r2SCAN predicts that Sr3Ni4Al2 (C2/m) has an average Bader charge of Sr of 1.27 e, an average Bader charge of Ni of -1.48 e and an average Bader charge of Al of 1.07 e.
r2SCAN+rVV10 gives C2H8CdN4O8Re2S2 (P-1) an average Bader charge of Cd of 1.22 e, an average Bader charge of Re of 2.93 e, an average Bader charge of C of 1.10 e, an average Bader charge of O of -0.95 e, an average Bader charge of N of -1.29 e and an average Bader charge of H of 0.49 e.
r2SCAN gives SrZn2(AsO4)2 (P21/c) an average Bader charge of Sr of 1.72 e, an average Bader charge of Zn of 1.37 e, an average Bader charge of As of 2.83 e and an average Bader charge of O of -1.27 e.
r2SCAN predicts that Y3CoNi8 (R-3m) has an average Bader charge of Y of 1.57 e, an average Bader charge of Co of -0.55 e and an average Bader charge of Ni of -0.52 e.
r2SCAN gives ZrPdPtIn (F-43m) an average Bader charge of Zr of 1.79 e, an average Bader charge of Pd of -0.82 e, an average Bader charge of Pt of -1.47 e and an average Bader charge of In of 0.50 e.
r2SCAN+U predicts that BiV2O6 (P-1) has an average Bader charge of Bi of 2.11 e, an average Bader charge of V of 2.29 e and an average Bader charge of O of -1.11 e.
r2SCAN gives Zr2IrPd (Amm2) an average Bader charge of Zr of 1.66 e, an average Bader charge of Ir of -1.90 e and an average Bader charge of Pd of -1.43 e.
r2SCAN+rVV10 gives Rb6Ta4S25 (C2/c) an average Bader charge of Rb of 0.85 e, an average Bader charge of Ta of 2.08 e and an average Bader charge of S of -0.54 e.
r2SCAN+rVV10 gives LaPuH2I4 (P-6m2) an average Bader charge of La of 1.80 e, an average Bader charge of Pu of 1.73 e, an average Bader charge of H of -0.60 e and an average Bader charge of I of -0.58 e.
r2SCAN gives TaRu3Al2 (P4/mmm) an average Bader charge of Ta of 1.40 e, an average Bader charge of Ru of -1.77 e and an average Bader charge of Al of 1.95 e.
r2SCAN predicts that Ca2ScPd9 (P4/mmm) has an average Bader charge of Ca of 1.33 e, an average Bader charge of Sc of 1.67 e and an average Bader charge of Pd of -0.48 e.
r2SCAN predicts that NbGa3 (I4/mmm) has an average Bader charge of Nb of 0.68 e and an average Bader charge of Ga of -0.23 e.
r2SCAN+rVV10 gives C16H12N2NiO8S4 (P-1) an average Bader charge of N of -1.37 e, an average Bader charge of H of 0.30 e, an average Bader charge of Ni of 0.57 e, an average Bader charge of C of 0.55 e, an average Bader charge of O of -1.22 e and an average Bader charge of S of -0.11 e.
r2SCAN gives barium iodate (C2/c) an average Bader charge of Ba of 1.70 e, an average Bader charge of I of 2.65 e and an average Bader charge of O of -1.17 e.
r2SCAN gives Ni8ZnSi2 (Immm) an average Bader charge of Ni of -0.16 e, an average Bader charge of Zn of 0.29 e and an average Bader charge of Si of 0.51 e.
r2SCAN+rVV10 predicts that SrLa3Y2Te6 (C2/m) has an average Bader charge of Sr of 1.39 e, an average Bader charge of La of 1.47 e, an average Bader charge of Y of 1.69 e and an average Bader charge of Te of -1.53 e.
r2SCAN+rVV10 predicts that Tl2SrZrSe4 (P2/m) has an average Bader charge of Tl of 0.57 e, an average Bader charge of Sr of 1.47 e, an average Bader charge of Zr of 2.04 e and an average Bader charge of Se of -1.16 e.
r2SCAN gives K2Al2O3F2 (C2/m) an average Bader charge of K of 0.88 e, an average Bader charge of Al of 2.57 e, an average Bader charge of O of -1.70 e and an average Bader charge of F of -0.90 e.
r2SCAN gives La2Ru2Ga (Cmce) an average Bader charge of La of 1.20 e, an average Bader charge of Ru of -1.13 e and an average Bader charge of Ga of -0.14 e.
r2SCAN gives indium orthophosphate (C2221) an average Bader charge of In of 2.06 e, an average Bader charge of P of 3.88 e and an average Bader charge of O of -1.49 e.
r2SCAN+U gives La3FeO6 (Cmc21) an average Bader charge of La of 2.14 e, an average Bader charge of Fe of 1.73 e and an average Bader charge of O of -1.36 e.
r2SCAN predicts that CaRhIr2Ga4 (R-3m) has an average Bader charge of Ca of 1.41 e, an average Bader charge of Rh of -0.54 e, an average Bader charge of Ir of -1.31 e and an average Bader charge of Ga of 0.44 e.
r2SCAN gives MgCu14Si (Amm2) an average Bader charge of Mg of 1.59 e, an average Bader charge of Cu of -0.09 e and an average Bader charge of Si of -0.30 e.
r2SCAN gives Li2CaCdSb2 (Pmc21) an average Bader charge of Li of 0.88 e, an average Bader charge of Ca of 1.40 e, an average Bader charge of Cd of 0.06 e and an average Bader charge of Sb of -1.62 e.